| Compound | Space group | Case | Method | Remark | Result |
|---|---|---|---|---|---|
| rock salt LaSb | Fm-3m | Ca dopant on a La site, 1-in-16 replacement | DFT (PBEsol) | doubtful | density of states within about 0.4 eV of the Fermi level 0.253 states/eV per atom |
| SrCa3Mg8 | P3m1 | - | LAK | - | density of states within about 0.4 eV of the Fermi level 0.603 states/eV per atom |
| WVS2Se2 | P3m1 | neutral Se on the S site (next to 3 V), supercell size: 24 atoms | DFT (PBE) | - | density of states within about 0.4 eV of the Fermi level 0.260 states/eV per atom; spin polarisation near the Fermi level -21.59 %; net spin moment of the cell 3.434 μB; largest spin moment on one atom 1.041 μB |
| ZrTi2N3 | I4/mmm | neutral vacant Ti site, supercell size: 30 atoms | DFT (PBE) | - | density of states within about 0.4 eV of the Fermi level 0.308 states/eV per atom |
| SnSb2S2Te2 | R-3m | Ag dopant on a Sn site, 14.3% Ag doping | DFT-LDA | - | density of states within about 0.4 eV of the Fermi level 0.327 states/eV per atom |
| HfTiN2 | Pmmn | - | r2SCAN meta-GGA | - | density of states within about 0.4 eV of the Fermi level 0.342 states/eV per atom |
| TaNbN2 | P3m1 | - | LAK | - | density of states within about 0.4 eV of the Fermi level 0.153 states/eV per atom |
| face-centered cubic Au | - | substitutional Ga, 12.5% Ga doping | DFT (PBE) | doubtful: the k-mesh, or the interpolation on it, may be too coarse | density of states within about 0.4 eV of the Fermi level 0.321 states/eV per atom |
| CaZnCu4 | Cmmm | - | r2SCAN meta-GGA | - | density of states within about 0.4 eV of the Fermi level 0.393 states/eV per atom |
| Ba3Al2Si2 | Immm | neutral Al on the Si site, supercell size: 35 atoms | r2SCAN meta-GGA | - | density of states within about 0.4 eV of the Fermi level 0.473 states/eV per atom |
| Ge5C | P-1 | neutral Ge vacancy (site 2 of 5), 24-atom cell | DFT (PBE) | - | density of states within about 0.4 eV of the Fermi level 0.230 states/eV per atom |
| Ge7Sn3 | Imm2 | - | DFT (PBEsol) | - | density of states within about 0.4 eV of the Fermi level 0.073 states/eV per atom |
| HfTaNb2N4 | P3m1 | neutral Ta on the Hf site, supercell size: 32 atoms | r2SCAN+rVV10 | - | density of states within about 0.4 eV of the Fermi level 0.247 states/eV per atom |
| PdIn | P4/mmm | Hg dopant on an In site, 12.5% Hg doping, +1% biaxial strain in the (001) plane | DFT (PBEsol) | - | density of states within about 0.4 eV of the Fermi level 0.383 states/eV per atom |
| PdTe2 | P-3m1 | neutral Te vacancy, 27-atom cell | r2SCAN meta-GGA | - | density of states within about 0.4 eV of the Fermi level 0.487 states/eV per atom |
| Ru2PSb | Pmn21 | neutral vacant P site, supercell size: 32 atoms | DFT (PBE) | - | density of states within about 0.4 eV of the Fermi level 0.707 states/eV per atom |